DFT results

- CoBaN (#131): r²SCAN ρ 6.15 g/cm^3, cohesive energy (E$_{coh}$) 4.31 eV/atom, density of states at the Fermi level 0.337 per eV per atom
- ScZnO (#129): r²SCAN ρ 4.42 g/cm^3, energy above the lowest-energy combination of other phases 195 meV/atom, cohesive energy (E$_{coh}$) 4.89 eV/atom, density of states at the Fermi level 0.32 per eV per atom
- WAlO$_{5}$ (#14): r2SCAN+rVV10 heat of formation -2.46 eV/atom
- AlAg$_{5}$S$_{4}$ (#7): r2SCAN+rVV10 atomic volume 19.8 Å3/atom
- Sn$_{2}$AuSiAs$_{3}$ (#7): r2SCAN+rVV10 ρ 6.79 g/cm^3, energy above the lowest-energy combination of other phases 135 meV/atom, cohesive energy (E$_{coh}$) 3.52 eV/atom, density of states at the Fermi level 0.18 per eV per atom
- FeBi$_{3}$O$_{6}$ (#36): r2SCAN+U largest site-resolved magnetic moment 3.71 μ_B, magnetization 0.00 T, lowest energy among non-FM spin configurations, referenced to FM -3 meV per magnetic atom
- Ni$_{3}$ZnS$_{4}$ (#223): r2SCAN+rVV10 heat of formation -0.32 eV/atom
- Mo$_{2}$Y$_{2}$O$_{7}$ (#88), bands: r2scan, kelvin: 600: r2SCAN+DMFT on the frontier bands at 600 K instantaneous local moment √⟨m_z²⟩ from DMFT for the frontier bands 1.99 μ_B
- ThN (P63/mmc): r²SCAN heat of formation -1.30 eV/atom; vs expt.: ThN (Fm-3m): formation enthalpy = -391.2 kJ/mol (298 K)
- AlRu$_{34}$O$_{2}$ (#156): r²SCAN ρ 11.76 g/cm^3, energy above the lowest-energy combination of other phases 96 meV/atom, cohesive energy (E$_{coh}$) 6.19 eV/atom, density of states at the Fermi level 0.75 per eV per atom
- RuAuLaO$_{4}$ (#26): r²SCAN heat of formation -1.91 eV/atom
- Rh$_{2}$Fe$_{3}$ (#166): r²SCAN atomic volume 13.1 Å3/atom
- InVTe3 (Pc): r2SCAN+rVV10 ρ 5.98 g/cm^3, energy above the lowest-energy combination of other phases 36 meV/atom, cohesive energy (E$_{coh}$) 3.49 eV/atom, density of states at the Fermi level 0.07 per eV per atom
- HfZn$_{4}$N$_{4}$ (#12): r²SCAN atomic volume 11.7 Å3/atom
- ZrMgLu$_{3}$N$_{5}$ (#156): r²SCAN shear elastic modulus 107 GPa, Young's modulus 269 GPa
- CrTlCsGeBr$_{6}$ (#216): r2SCAN+rVV10 (remark: the magnetic order is undecided) largest site-resolved magnetic moment 3.56 μ_B, magnetization 0.15 T, Fermi-level spin polarization magnitude 100 %, lowest energy among non-FM spin configurations, referenced to FM 3.8 meV per magnetic atom